DFT results

Task: estimate the rSCAN result for a two-dimensional structure of Lu1 S2 Se2 Ta1 (remark: doubtful).
Answer: work function φ 5.87 eV

Task: estimate the DFT (PBEsol) result for a two-dimensional structure of Se2 Ta1 (uniaxial Δa/a_0 = -1.5%, with a the shortest lattice vector).
Answer: work function φ 5.41 eV

Q: What does DFT (PBEsol) give for a two-dimensional structure of S1 Se3 Sn1 Ti1 (remark: doubtful)?
A: The work function φ is 5.72 eV.

Q: What does r2SCAN meta-GGA give for a sheet of ZrSnSe4?
A: The work function φ is 6.02 eV.

Task: estimate the DFT (PBEsol) result for a two-dimensional structure of Br1 Fe1 Ni1 P1 (uniaxial strain ε_yy = +0.8%, y in-plane and ⊥ shortest lattice vector) (remark: doubtful).
Answer: work function φ 4.77 eV

Task: estimate the DFT (PBEsol) result for a two-dimensional structure of Nb1 Te4 W1 (+2% in-plane biaxial strain).
Answer: work function φ 5.05 eV

Q: What does DFT (PBEsol) give for a two-dimensional structure of O6 Re1 W1 (remark: doubtful)?
A: The work function φ is 5.88 eV.

Task: estimate the r2SCAN meta-GGA result for a two-dimensional structure of Nb1 S4 W1.
Answer: work function φ 6.05 eV